Q: What does r2SCAN+rVV10 give for one H2 molecule in non-crystalline In2O3 (at one cell's lowest site, centred 2.06 Å from the nearest atom of the undisturbed glass, closest contact H to O 1.80 Å, at rest) (remark: a learned potential made the glass; for the intact gas, which may also react with the glass)?
A: The harmonic vibrational frequency of the guest's highest mode with the glass atoms frozen is 3720 cm^-1, the 2nd largest harmonic wavenumber of the guest species with the host immobilized is 820 cm^-1, the guest harm. vib. freq. (3rd highest, glass fixed) is 700 cm^-1, the 4th largest harmonic wavenumber of the guest species with the host immobilized is 590 cm^-1, the 5th largest harmonic wavenumber of the guest species with the host immobilized is 410 cm^-1 and the 6th largest harmonic wavenumber of the guest species with the host immobilized is 200 cm^-1.

Q: What does r2SCAN+rVV10 give for a C atom (bonded to 3 H and C; 2.8 Å above the adsorbate-free surface's top heavy atom) of intact adsorbed dicobalt hexacarbonyl tert-butylacetylene on clean (111) surface of copper (coverage 0.67 per nm²) (remark: partly dissociated, with a bond stretched by over 18%)?
A: The shortest C–H bond length is 1.09 Å, the max. C-H bond distance is 1.11 Å and the C-C bond distance is 1.53 Å.

Q: What does RPBE give for N_i-V_Al in Al3Zr in I4/mmm (vacancy on the 4d Al site, in a hole beside the vacant site, D023 structure) (remark: not checked against measurements)?
A: The relative formation energy of N (most stable site = 0) under extreme Al-rich conditions, at which a native defect forms at no energy cost is 1.96 eV, the relative formation energy of N (most stable site = 0) under extreme Zr-rich conditions, at which a native defect forms at no energy cost is 0.42 eV and the formation energy relative to the most stable N site, at the midpoint of the chemical potential range is 0.83 eV.

Q: What does RPBE give for diffusion of the pair of substitutional Cl and a vacancy on Al sites along the coincidence interface of Al-terminated θ-CuAl2(001) with O-terminated α-quartz SiO2(0001) (matched at 3:5 surface cells, rotated by 15°, SiO2 strained by 3.5% and -0.4%) (remark: the same calculation in r2SCAN missed its lab check; an idealized interface)?
A: The ΔEm ([010]) is 2.72 eV, the ΔEm ([-100]) is 2.72 eV, the lowest-direction migration energy relative to bulk is 1.61 eV and the migration barrier in the easiest direction minus the bulk's, plus the segregation energy is -1.80 eV.